Relaxed structures from a DFT study of Si2H6 adsorbed on Si-terminated NbSi2(10-12) precovered with 7.8 CH3 per nm²

They can include metastable forms and reference structures, such as a clean host or a free molecule. Learned potentials proposed many of the starting structures, and made any amorphous part.

A slab (C12H42Nb27Si62), relaxed in rev-vdW-DF2 with the first 45 atoms held:
143
Lattice="14.3393 0 0 -4.658 10.7008 0 0 0 27.5" pbc="T T F"
Si 10.837 1.617 6
Si 6.56 2.243 6.037
Si -0.275 5.184 6
Si 9.787 5.81 6.037
Si 2.952 8.751 6
Si -1.325 9.377 6.037
Si 13.782 0.504 6.487
Si 2.67 4.071 6.487
Si 5.897 7.638 6.487
Nb 8.364 0.541 6.881
Si 4.105 1.081 6.863
Nb 11.592 4.108 6.881
Si 7.332 4.648 6.863
Nb 0.479 7.674 6.881
Si 10.559 8.215 6.863
Nb 0.284 2.986 7.313
Nb 3.511 6.553 7.313
Nb 6.738 10.12 7.313
Nb 1.702 0.082 7.744
Nb 4.929 3.648 7.744
Nb 8.156 7.215 7.744
Si 9.119 3.031 7.763
Si -1.993 6.598 7.763
Si 1.234 10.165 7.763
Si 12.238 1.901 8.138
Si 1.126 5.468 8.138
Si 4.353 9.035 8.138
Si 6.803 2.023 8.588
Si 2.526 2.649 8.626
Si 10.03 5.59 8.588
Si 5.753 6.216 8.626
Si -1.082 9.157 8.588
Si 8.981 9.783 8.626
Si 9.748 0.911 9.076
Si -1.364 4.478 9.076
Si 1.863 8.045 9.076
Nb 4.331 0.947 9.47
Si 0.071 1.487 9.451
Nb 7.558 4.514 9.47
Si 3.298 5.054 9.451
Nb 10.785 8.081 9.47
Si 6.525 8.621 9.451
Nb 10.589 3.393 9.901
Nb -0.523 6.96 9.901
Nb 2.704 10.526 9.901
Nb 12.015 0.479 10.308
Nb 0.897 4.081 10.305
Si 8.315 7.021 10.319
Si -2.809 10.55 10.305
Si 5.129 3.49 10.374
Nb 4.118 7.629 10.385
Si 8.224 2.27 10.694
Si 11.444 5.884 10.685
Si 0.345 9.4 10.686
Si 12.845 3.079 11.121
Si 6.014 5.994 11.125
Si 2.682 2.432 11.201
Si 1.699 6.628 11.286
Si 9.211 9.567 11.298
Si 4.934 10.186 11.343
Si 5.743 1.368 11.684
Si 8.904 4.907 11.736
Si -2.205 8.465 11.831
Nb 6.814 8.504 11.948
Nb 0.304 1.412 11.954
Si 10.401 1.855 12.126
Nb 3.555 4.966 12.088
Si 2.507 9.036 12.092
Si -0.74 5.518 12.15
Nb 3.383 0.193 12.304
Nb 9.8 7.288 12.411
Nb 6.503 3.808 12.674
Nb 11.222 4.39 12.742
Si 12.364 0.563 12.866
Nb 7.927 0.937 12.901
Si 0.924 3.892 12.914
Nb 0.064 8.047 12.851
Si 4.126 2.619 13.092
Si 4.605 7.702 13.098
Si 7.438 6.318 13.282
Si -3.631 9.938 13.272
Si 8.982 3.243 13.517
Si 1.117 10.324 13.561
Si -1.181 2.817 13.75
Si -2.207 6.689 13.719
H 6.849 9.003 14.024
Si 5.085 5.503 14.114
H 1.749 7.365 14.158
C 7.093 10.089 14.234
H 3.102 0.526 14.362
C 3.355 1.626 14.529
Si 2.349 4.99 14.468
H 6.147 3.525 14.564
H 9.47 7.258 14.633
H 6.16 10.501 14.648
H 8.403 0.848 14.747
H 4.094 9.583 14.701
H 2.382 2.056 14.799
H 11.036 4.32 14.85
H 0.323 6.373 14.779
C 4.219 8.495 14.821
C 1.402 6.581 14.873
C 8.456 6.801 14.852
Si 7.026 2.113 14.999
C 10.06 3.756 15.01
H -0.211 8.638 15.013
H 7.859 10.045 15.021
C 0.477 9.518 15.186
C -3.724 9.794 15.188
H 3.327 8.101 15.32
H 4.014 1.597 15.406
H 7.915 7.593 15.391
H 10.356 2.821 15.508
H 8.666 5.977 15.544
H 5.085 8.314 15.478
H -2.855 9.224 15.549
H 0.98 0.099 15.632
C -1.033 2.477 15.638
H 9.713 9.292 15.563
H 9.513 4.377 15.726
C -2.116 6.654 15.658
H -0.168 10.221 15.726
H -0.105 1.937 15.876
H 7.934 2.901 15.917
H 1.571 6.979 15.885
H 1.28 9.174 15.854
H 12.461 1.868 15.994
C 5.22 5.655 16.013
H -1.51 5.781 15.952
H 11.218 6.517 16.086
H -1.666 7.544 16.12
H -1.044 3.424 16.202
C 2.403 4.148 16.184
H 3.242 3.463 16.347
H 6.188 6.12 16.257
H 1.468 3.601 16.381
H 5.206 4.662 16.481
H 4.425 6.267 16.459
H 2.478 4.949 16.936
Si 6.012 1.589 17.098
H 4.694 0.913 17.345
H 7.061 0.739 17.752
H 5.963 2.887 17.845

A slab (C12H42Nb27Si62), relaxed in rev-vdW-DF2 with the first 45 atoms held:
143
Lattice="14.3393 0 0 -4.658 10.7008 0 0 0 27.5" pbc="T T F"
Si 10.837 1.617 6
Si 6.56 2.243 6.037
Si -0.275 5.184 6
Si 9.787 5.81 6.037
Si 2.952 8.751 6
Si -1.325 9.377 6.037
Si 13.782 0.504 6.487
Si 2.67 4.071 6.487
Si 5.897 7.638 6.487
Nb 8.364 0.541 6.881
Si 4.105 1.081 6.863
Nb 11.592 4.108 6.881
Si 7.332 4.648 6.863
Nb 0.479 7.674 6.881
Si 10.559 8.215 6.863
Nb 0.284 2.986 7.313
Nb 3.511 6.553 7.313
Nb 6.738 10.12 7.313
Nb 1.702 0.082 7.744
Nb 4.929 3.648 7.744
Nb 8.156 7.215 7.744
Si 9.119 3.031 7.763
Si -1.993 6.598 7.763
Si 1.234 10.165 7.763
Si 12.238 1.901 8.138
Si 1.126 5.468 8.138
Si 4.353 9.035 8.138
Si 6.803 2.023 8.588
Si 2.526 2.649 8.626
Si 10.03 5.59 8.588
Si 5.753 6.216 8.626
Si -1.082 9.157 8.588
Si 8.981 9.783 8.626
Si 9.748 0.911 9.076
Si -1.364 4.478 9.076
Si 1.863 8.045 9.076
Nb 4.331 0.947 9.47
Si 0.071 1.487 9.451
Nb 7.558 4.514 9.47
Si 3.298 5.054 9.451
Nb 10.785 8.081 9.47
Si 6.525 8.621 9.451
Nb 10.589 3.393 9.901
Nb -0.523 6.96 9.901
Nb 2.704 10.526 9.901
Nb 12.009 0.486 10.292
Si 5.057 3.433 10.336
Si 8.32 6.999 10.316
Nb 4.132 7.644 10.283
Si -2.772 10.597 10.345
Nb 0.913 4.066 10.405
Si 8.194 2.293 10.685
Si 11.423 5.864 10.675
Si 0.328 9.418 10.717
Si 1.747 6.673 11.1
Si 4.953 10.21 11.132
Si 5.966 6.012 11.219
Si 9.161 9.541 11.244
Si 12.836 3.053 11.279
Si 2.667 2.461 11.482
Si 5.625 1.361 11.844
Si 8.916 4.896 11.787
Si -2.16 8.467 11.776
Nb 0.234 1.299 11.988
Nb 3.571 5.025 11.955
Si -0.768 5.437 12.042
Nb 6.734 8.533 11.974
Si 10.38 1.896 12.133
Si 2.546 8.998 12.119
Nb 6.579 3.79 12.38
Nb 9.821 7.309 12.411
Nb 3.314 0.152 12.552
Nb 7.954 0.805 12.77
Nb 11.168 4.439 12.805
Si 4.45 7.584 12.847
Nb 0.179 7.88 12.84
Si 12.049 0.321 12.928
Si 1.293 4.984 13.232
Si 7.423 6.336 13.173
Si -3.736 9.831 13.179
Si 4.238 2.9 13.354
Si -2.186 6.705 13.53
Si 8.871 3.077 13.602
Si 1.037 10.256 13.55
Si 5.246 9.972 13.764
Si 2.458 6.996 13.968
H -1.508 4.032 14.232
Si 13.566 1.641 14.337
H 11.411 2.852 14.447
H 9.564 7.726 14.497
H 6.389 4.321 14.558
C 9.842 8.824 14.634
C 6.681 5.407 14.679
C 12.431 3.139 14.766
C 3.014 0.142 14.884
H 7.636 0.845 14.873
H 1.043 3.162 14.921
H -0.268 7.972 14.931
H 8.889 9.286 14.929
C 6.678 0.241 15.043
C 1.019 4.262 14.991
H 5.754 5.915 14.982
H 2.218 0.865 15.123
C -1.198 7.318 15.054
C 4.132 3.019 15.27
H -1.955 9.874 15.299
H 3.904 0.44 15.456
C 9.215 3.493 15.457
H 4.178 4.089 15.518
H 0.089 4.573 15.483
H 7.396 5.408 15.512
H -3.816 8.799 15.496
H 6.056 0.916 15.645
H 9.702 4.465 15.644
H 1.862 4.57 15.62
H -0.859 6.454 15.643
C 5.57 9.67 15.634
H 3.214 2.598 15.695
H -1.837 7.951 15.687
H 2.349 10.101 15.671
H 4.99 2.53 15.755
H 12.382 3.416 15.831
H 6.303 8.864 15.794
H 9.851 2.701 15.88
C 2.789 6.975 15.853
H 8.258 3.477 16
C 13.824 0.951 16.104
H 3.575 6.257 16.134
H 5.967 10.6 16.073
H 0.262 0.186 16.192
H 3.124 7.974 16.168
H 4.645 9.418 16.174
H 1.874 6.734 16.415
H 12.888 0.556 16.532
H -0.208 1.808 16.727
H 0.493 9.175 16.89
H -3.059 9.289 17.791
H 2.527 0.818 18.098
Si 0.078 9.204 18.322
Si -2.073 10.103 18.564
H 0.108 7.803 18.844
H 1.076 10.013 19.085
H -2.466 10.053 20.006

A slab (C12H42Nb27Si62), relaxed in rev-vdW-DF2 with the first 45 atoms held:
143
Lattice="14.3393 0 0 -4.658 10.7008 0 0 0 27.5" pbc="T T F"
Si 10.837 1.617 6
Si 6.56 2.243 6.037
Si -0.275 5.184 6
Si 9.787 5.81 6.037
Si 2.952 8.751 6
Si -1.325 9.377 6.037
Si 13.782 0.504 6.487
Si 2.67 4.071 6.487
Si 5.897 7.638 6.487
Nb 8.364 0.541 6.881
Si 4.105 1.081 6.863
Nb 11.592 4.108 6.881
Si 7.332 4.648 6.863
Nb 0.479 7.674 6.881
Si 10.559 8.215 6.863
Nb 0.284 2.986 7.313
Nb 3.511 6.553 7.313
Nb 6.738 10.12 7.313
Nb 1.702 0.082 7.744
Nb 4.929 3.648 7.744
Nb 8.156 7.215 7.744
Si 9.119 3.031 7.763
Si -1.993 6.598 7.763
Si 1.234 10.165 7.763
Si 12.238 1.901 8.138
Si 1.126 5.468 8.138
Si 4.353 9.035 8.138
Si 6.803 2.023 8.588
Si 2.526 2.649 8.626
Si 10.03 5.59 8.588
Si 5.753 6.216 8.626
Si -1.082 9.157 8.588
Si 8.981 9.783 8.626
Si 9.748 0.911 9.076
Si -1.364 4.478 9.076
Si 1.863 8.045 9.076
Nb 4.331 0.947 9.47
Si 0.071 1.487 9.451
Nb 7.558 4.514 9.47
Si 3.298 5.054 9.451
Nb 10.785 8.081 9.47
Si 6.525 8.621 9.451
Nb 10.589 3.393 9.901
Nb -0.523 6.96 9.901
Nb 2.704 10.526 9.901
Nb 12.015 0.479 10.308
Nb 0.898 4.081 10.305
Si 8.315 7.021 10.319
Si -2.809 10.55 10.305
Si 5.129 3.49 10.375
Nb 4.118 7.629 10.385
Si 8.224 2.269 10.695
Si 11.444 5.884 10.685
Si 0.344 9.4 10.686
Si 12.846 3.079 11.122
Si 6.014 5.994 11.125
Si 2.683 2.432 11.201
Si 1.699 6.628 11.286
Si 9.211 9.567 11.298
Si 4.934 10.187 11.342
Si 5.743 1.368 11.684
Si 8.903 4.907 11.736
Si -2.205 8.465 11.831
Nb 6.813 8.504 11.948
Nb 0.304 1.412 11.954
Si 10.402 1.855 12.126
Nb 3.555 4.966 12.088
Si 2.505 9.035 12.091
Si -0.74 5.517 12.15
Nb 3.382 0.193 12.304
Nb 9.8 7.288 12.41
Nb 6.502 3.808 12.677
Nb 11.222 4.389 12.742
Si 12.364 0.563 12.866
Nb 7.927 0.936 12.902
Si 0.924 3.892 12.914
Nb 0.064 8.046 12.852
Si 4.125 2.619 13.092
Si 4.605 7.703 13.099
Si 7.438 6.318 13.282
Si -3.632 9.938 13.272
Si 8.983 3.244 13.516
Si 1.116 10.325 13.562
Si -1.181 2.818 13.75
Si -2.208 6.688 13.719
H 6.852 9.002 14.024
Si 5.084 5.504 14.117
H 1.756 7.37 14.157
C 7.096 10.088 14.234
H 3.098 0.527 14.362
C 3.352 1.627 14.53
Si 2.35 4.993 14.468
H 6.139 3.529 14.563
H 9.47 7.257 14.633
H 4.087 9.588 14.698
H 6.164 10.498 14.651
H 8.392 0.864 14.754
H 2.38 2.058 14.8
H 11.037 4.318 14.849
H 0.324 6.378 14.761
C 4.217 8.501 14.819
C 1.402 6.586 14.868
C 8.456 6.8 14.852
Si 7.023 2.117 14.999
C 10.061 3.755 15.009
H -0.218 8.639 15.009
H 7.864 10.042 15.02
C 0.471 9.518 15.185
C -3.722 9.794 15.188
H 3.327 8.104 15.32
H 4.013 1.597 15.406
H 7.916 7.592 15.393
H 10.357 2.82 15.507
H 8.665 5.975 15.543
H 5.084 8.324 15.477
H -2.849 9.232 15.549
H 0.973 0.1 15.631
C -1.036 2.475 15.638
H 9.72 9.285 15.564
H 9.515 4.376 15.726
C -2.115 6.653 15.657
H -0.175 10.221 15.724
H -0.102 1.947 15.878
H 7.929 2.909 15.918
H 1.56 6.981 15.883
H 1.272 9.173 15.855
H 12.465 1.853 15.988
C 5.22 5.657 16.016
H -1.5 5.786 15.95
H 11.221 6.505 16.086
H -1.674 7.547 16.12
H -1.062 3.419 16.205
C 2.401 4.156 16.187
H 3.227 3.456 16.346
H 6.19 6.117 16.261
H 1.456 3.63 16.39
H 5.199 4.664 16.486
H 4.428 6.273 16.461
H 2.496 4.958 16.935
Si 6.011 1.587 17.097
H 4.695 0.909 17.344
H 7.063 0.738 17.748
H 5.961 2.884 17.845

A slab (C12H42Nb27Si62), relaxed in rev-vdW-DF2 with the first 45 atoms held:
143
Lattice="14.3393 0 0 -4.658 10.7008 0 0 0 27.5" pbc="T T F"
Si 10.837 1.617 6
Si 6.56 2.243 6.037
Si -0.275 5.184 6
Si 9.787 5.81 6.037
Si 2.952 8.751 6
Si -1.325 9.377 6.037
Si 13.782 0.504 6.487
Si 2.67 4.071 6.487
Si 5.897 7.638 6.487
Nb 8.364 0.541 6.881
Si 4.105 1.081 6.863
Nb 11.592 4.108 6.881
Si 7.332 4.648 6.863
Nb 0.479 7.674 6.881
Si 10.559 8.215 6.863
Nb 0.284 2.986 7.313
Nb 3.511 6.553 7.313
Nb 6.738 10.12 7.313
Nb 1.702 0.082 7.744
Nb 4.929 3.648 7.744
Nb 8.156 7.215 7.744
Si 9.119 3.031 7.763
Si -1.993 6.598 7.763
Si 1.234 10.165 7.763
Si 12.238 1.901 8.138
Si 1.126 5.468 8.138
Si 4.353 9.035 8.138
Si 6.803 2.023 8.588
Si 2.526 2.649 8.626
Si 10.03 5.59 8.588
Si 5.753 6.216 8.626
Si -1.082 9.157 8.588
Si 8.981 9.783 8.626
Si 9.748 0.911 9.076
Si -1.364 4.478 9.076
Si 1.863 8.045 9.076
Nb 4.331 0.947 9.47
Si 0.071 1.487 9.451
Nb 7.558 4.514 9.47
Si 3.298 5.054 9.451
Nb 10.785 8.081 9.47
Si 6.525 8.621 9.451
Nb 10.589 3.393 9.901
Nb -0.523 6.96 9.901
Nb 2.704 10.526 9.901
Nb 12.009 0.487 10.293
Si 5.057 3.433 10.335
Si 8.321 6.998 10.317
Nb 4.133 7.644 10.283
Si -2.772 10.597 10.345
Nb 0.913 4.066 10.405
Si 8.194 2.292 10.686
Si 11.423 5.864 10.676
Si 0.328 9.419 10.716
Si 1.747 6.672 11.098
Si 4.953 10.21 11.132
Si 5.966 6.011 11.217
Si 9.161 9.542 11.244
Si 12.835 3.054 11.28
Si 2.668 2.462 11.48
Si 5.627 1.36 11.844
Si 8.919 4.895 11.787
Si -2.161 8.467 11.775
Nb 0.234 1.301 11.987
Nb 3.571 5.025 11.954
Si -0.77 5.438 12.044
Nb 6.734 8.532 11.975
Si 10.381 1.895 12.133
Si 2.546 8.996 12.121
Nb 6.582 3.789 12.379
Nb 9.822 7.311 12.413
Nb 3.314 0.153 12.551
Nb 7.954 0.801 12.773
Nb 11.168 4.44 12.807
Si 4.452 7.58 12.848
Nb 0.177 7.881 12.836
Si 12.05 0.319 12.929
Si 1.292 4.98 13.229
Si 7.425 6.332 13.169
Si -3.732 9.836 13.175
Si 4.241 2.901 13.354
Si -2.185 6.708 13.535
Si 1.033 10.255 13.548
Si 8.873 3.072 13.605
Si 5.246 9.969 13.765
Si 2.453 6.995 13.959
H -1.51 4.03 14.241
Si 13.567 1.639 14.338
H 11.409 2.849 14.449
H 6.373 4.295 14.527
H 9.565 7.737 14.492
C 9.846 8.834 14.626
C 6.685 5.377 14.658
C 12.429 3.134 14.771
C 3.015 0.147 14.886
H 7.635 0.808 14.889
H 1.051 3.16 14.922
H -0.262 7.979 14.929
H 8.894 9.296 14.925
C 1.02 4.259 14.989
H 5.769 5.888 14.988
C 6.661 0.229 15.054
H 2.231 0.886 15.115
C -1.19 7.324 15.058
C 4.139 3.031 15.269
H -1.974 9.89 15.311
H 3.906 0.433 15.461
C 9.211 3.459 15.467
H 4.176 4.104 15.509
H 0.088 4.565 15.479
H 7.417 5.349 15.476
H -3.811 8.806 15.488
H 6.045 0.921 15.642
H 1.86 4.575 15.618
H -0.848 6.458 15.642
C 5.585 9.659 15.633
H 3.228 2.604 15.701
H 9.699 4.427 15.672
H -1.824 7.955 15.696
H 2.308 10.086 15.69
H 5.005 2.556 15.754
H 12.377 3.406 15.837
C 2.761 6.984 15.847
H 6.324 8.856 15.779
H 9.844 2.659 15.878
H 8.251 3.435 16.008
C 13.831 0.948 16.106
H 3.512 6.237 16.148
H 5.984 10.587 16.074
H 0.287 0.2 16.196
H 3.137 7.971 16.155
H 4.667 9.397 16.18
H 1.829 6.788 16.399
H 12.902 0.533 16.531
H 9.178 6.64 16.633
H -0.221 1.811 16.73
H 5.544 6.706 17.535
Si 8.685 7.054 17.982
H 8.609 8.546 18.019
H 6.62 4.63 18.183
Si 6.585 6.105 18.42
H 9.68 6.596 18.998
H 6.202 6.353 19.842

A slab (C12H42Nb27Si62), relaxed in rev-vdW-DF2 with the first 45 atoms held:
143
Lattice="14.3393 0 0 -4.658 10.7008 0 0 0 27.5" pbc="T T F"
Si 10.837 1.617 6
Si 6.56 2.243 6.037
Si -0.275 5.184 6
Si 9.787 5.81 6.037
Si 2.952 8.751 6
Si -1.325 9.377 6.037
Si 13.782 0.504 6.487
Si 2.67 4.071 6.487
Si 5.897 7.638 6.487
Nb 8.364 0.541 6.881
Si 4.105 1.081 6.863
Nb 11.592 4.108 6.881
Si 7.332 4.648 6.863
Nb 0.479 7.674 6.881
Si 10.559 8.215 6.863
Nb 0.284 2.986 7.313
Nb 3.511 6.553 7.313
Nb 6.738 10.12 7.313
Nb 1.702 0.082 7.744
Nb 4.929 3.648 7.744
Nb 8.156 7.215 7.744
Si 9.119 3.031 7.763
Si -1.993 6.598 7.763
Si 1.234 10.165 7.763
Si 12.238 1.901 8.138
Si 1.126 5.468 8.138
Si 4.353 9.035 8.138
Si 6.803 2.023 8.588
Si 2.526 2.649 8.626
Si 10.03 5.59 8.588
Si 5.753 6.216 8.626
Si -1.082 9.157 8.588
Si 8.981 9.783 8.626
Si 9.748 0.911 9.076
Si -1.364 4.478 9.076
Si 1.863 8.045 9.076
Nb 4.331 0.947 9.47
Si 0.071 1.487 9.451
Nb 7.558 4.514 9.47
Si 3.298 5.054 9.451
Nb 10.785 8.081 9.47
Si 6.525 8.621 9.451
Nb 10.589 3.393 9.901
Nb -0.523 6.96 9.901
Nb 2.704 10.526 9.901
Nb 12.009 0.486 10.292
Si 5.057 3.433 10.335
Si 8.321 6.999 10.316
Nb 4.133 7.644 10.283
Si -2.772 10.597 10.345
Nb 0.914 4.066 10.405
Si 8.194 2.293 10.685
Si 11.423 5.864 10.675
Si 0.328 9.418 10.716
Si 1.747 6.673 11.1
Si 4.953 10.21 11.132
Si 5.966 6.012 11.219
Si 9.161 9.541 11.245
Si 12.836 3.053 11.279
Si 2.667 2.461 11.481
Si 5.626 1.36 11.843
Si 8.916 4.896 11.788
Si -2.16 8.467 11.776
Nb 0.234 1.299 11.988
Nb 3.571 5.025 11.955
Si -0.768 5.437 12.043
Nb 6.734 8.533 11.974
Si 10.38 1.895 12.133
Si 2.546 8.998 12.119
Nb 6.579 3.79 12.38
Nb 9.821 7.309 12.412
Nb 3.314 0.152 12.551
Nb 7.954 0.805 12.77
Nb 11.168 4.439 12.805
Si 4.45 7.583 12.846
Nb 0.179 7.88 12.839
Si 12.049 0.321 12.929
Si 1.294 4.985 13.233
Si 7.424 6.336 13.173
Si -3.736 9.832 13.18
Si 4.239 2.9 13.354
Si -2.186 6.705 13.53
Si 8.871 3.076 13.602
Si 1.038 10.256 13.55
Si 5.245 9.97 13.764
Si 2.458 6.997 13.968
H -1.509 4.034 14.234
Si 13.566 1.644 14.336
H 11.41 2.853 14.447
H 9.566 7.728 14.499
H 6.391 4.319 14.558
C 9.843 8.826 14.636
C 6.682 5.406 14.679
C 12.431 3.14 14.767
C 3.015 0.145 14.882
H 7.638 0.842 14.873
H 1.046 3.162 14.921
H -0.268 7.972 14.931
H 8.891 9.288 14.931
C 6.678 0.241 15.043
C 1.02 4.261 14.991
H 5.755 5.913 14.983
H 2.219 0.868 15.12
C -1.198 7.318 15.055
C 4.132 3.02 15.269
H -1.954 9.877 15.3
H 3.905 0.444 15.452
C 9.214 3.489 15.458
H 4.178 4.091 15.517
H 0.09 4.57 15.482
H 7.399 5.407 15.512
H -3.813 8.801 15.498
H 6.058 0.92 15.643
H 9.7 4.46 15.649
H 1.863 4.571 15.62
H -0.858 6.454 15.643
C 5.57 9.664 15.633
H 3.214 2.6 15.694
H -1.835 7.951 15.689
H 2.345 10.103 15.673
H 4.99 2.532 15.755
H 12.381 3.414 15.832
H 6.302 8.856 15.79
H 9.849 2.696 15.88
C 2.785 6.976 15.854
H 8.256 3.47 16
C 13.827 0.955 16.104
H 3.571 6.259 16.137
H 5.969 10.591 16.075
H 0.262 0.187 16.191
H 3.118 7.976 16.169
H 4.645 9.41 16.173
H 1.869 6.735 16.414
H 12.89 0.567 16.536
H -0.199 1.812 16.724
H 0.464 9.145 16.894
H -3.018 9.457 17.873
H 2.589 0.996 18.01
Si 0.131 9.38 18.329
Si -2.007 10.314 18.565
H 1.171 10.284 18.909
H 0.196 8.067 19.041
H -2.361 10.363 20.017

A slab (C12H42Nb27Si62), relaxed in rev-vdW-DF2 with the first 45 atoms held:
143
Lattice="14.3393 0 0 -4.658 10.7008 0 0 0 30" pbc="T T F"
Si 10.837 1.617 6
Si 6.56 2.243 6.037
Si -0.275 5.184 6
Si 9.787 5.81 6.037
Si 2.952 8.751 6
Si -1.325 9.377 6.037
Si 13.782 0.504 6.487
Si 2.67 4.071 6.487
Si 5.897 7.638 6.487
Nb 8.364 0.541 6.881
Si 4.105 1.081 6.863
Nb 11.592 4.108 6.881
Si 7.332 4.648 6.863
Nb 0.479 7.674 6.881
Si 10.559 8.215 6.863
Nb 0.284 2.986 7.313
Nb 3.511 6.553 7.313
Nb 6.738 10.12 7.313
Nb 1.702 0.082 7.744
Nb 4.929 3.648 7.744
Nb 8.156 7.215 7.744
Si 9.119 3.031 7.763
Si -1.993 6.598 7.763
Si 1.234 10.165 7.763
Si 12.238 1.901 8.138
Si 1.126 5.468 8.138
Si 4.353 9.035 8.138
Si 6.803 2.023 8.588
Si 2.526 2.649 8.626
Si 10.03 5.59 8.588
Si 5.753 6.216 8.626
Si -1.082 9.157 8.588
Si 8.981 9.783 8.626
Si 9.748 0.911 9.076
Si -1.364 4.478 9.076
Si 1.863 8.045 9.076
Nb 4.331 0.947 9.47
Si 0.071 1.487 9.451
Nb 7.558 4.514 9.47
Si 3.298 5.054 9.451
Nb 10.785 8.081 9.47
Si 6.525 8.621 9.451
Nb 10.589 3.393 9.901
Nb -0.523 6.96 9.901
Nb 2.704 10.526 9.901
Nb 12.011 0.481 10.337
Si 5.106 3.433 10.332
Nb 0.896 4.062 10.304
Si 8.32 6.991 10.309
Nb 4.108 7.627 10.34
Si -2.805 10.57 10.313
Si 8.217 2.285 10.693
Si 11.44 5.858 10.692
Si 0.284 9.423 10.683
Si 12.836 3.087 11.149
Si 5.996 6.013 11.084
Si 4.981 10.239 11.212
Si 2.737 2.461 11.253
Si 1.735 6.607 11.287
Si 9.165 9.569 11.312
Si 8.937 4.871 11.732
Si 5.704 1.353 11.804
Si -2.209 8.474 11.764
Nb 0.322 1.429 11.949
Nb 3.6 4.924 12.033
Nb 6.753 8.444 12.009
Si 10.384 1.859 12.145
Si -0.709 5.48 12.125
Si 2.392 9.058 12.051
Nb 3.348 0.205 12.363
Nb 9.797 7.303 12.379
Nb 6.546 3.833 12.47
Nb 7.955 0.834 12.796
Nb 11.216 4.365 12.805
Nb 0.026 8.007 12.829
Si 12.395 0.655 12.916
Si 0.967 3.909 12.949
Si 4.47 8.825 13.126
Si 4.194 2.693 13.203
Si 7.574 6.227 13.281
Si -3.654 9.927 13.281
Si -2.256 6.681 13.549
Si 8.861 3.131 13.593
Si 0.973 10.307 13.637
Si 5.178 6.238 13.689
Si -1.129 2.855 13.804
H 7.013 9.046 14.082
H 2.03 7.594 14.179
C 7.306 10.113 14.298
H 3.076 0.614 14.438
Si 2.469 5.132 14.368
H 0.538 6.521 14.365
C 3.33 1.709 14.609
H 9.562 7.375 14.563
C 1.557 6.767 14.743
H 2.356 2.171 14.815
C 8.632 6.777 14.811
C 4.175 9.529 14.897
H 6.466 10.534 14.864
H 3.933 10.627 14.924
H 10.841 4.365 14.95
H -0.799 8.311 15.034
H 8.169 10.022 14.968
C 9.967 3.642 15.082
C -1.541 7.472 15.148
C -3.802 9.952 15.218
H 3.318 9.012 15.344
H 8.025 7.479 15.401
H 0.373 0.193 15.513
H 3.936 1.684 15.521
H 10.403 2.728 15.51
H 8.993 5.974 15.461
C 1.113 10.685 15.534
C 5.206 6.489 15.611
H 5.039 9.404 15.562
H -2.79 9.966 15.65
H 6.097 1.015 15.747
C -0.895 2.624 15.705
H -2.372 7.923 15.705
H 9.987 9.117 15.674
H 9.35 4.13 15.849
H -1.071 6.699 15.772
H 1.462 7.067 15.798
H 6.002 7.187 15.906
H 0.11 2.254 15.958
H 4.256 6.88 16.004
H 1.826 10.003 16.011
H 0.134 10.516 16.009
H 12.706 1.919 16.12
C 2.745 4.401 16.116
H 5.408 5.519 16.09
H -1.042 3.596 16.204
H 3.661 3.805 16.207
H 1.894 3.778 16.43
H 2.817 5.24 16.825
H 2.826 1.391 18.58
H 4.789 2.787 18.86
Si 3.936 1.749 19.515
H 4.768 0.529 19.746
H 2.243 3.762 21.32
Si 3.082 2.548 21.548
H 2.239 1.504 22.202
H 4.197 2.908 22.474
